Calculated properties

Within HSE03, a 2D slab of O2S2Se2Sn3 (remark: doubtful: it includes the strain energy of another functional's geometry) is found to have an energy of mixing from Sn3Se4S2 and Sn3S2O4 as such sheets of 27.10 meV/atom.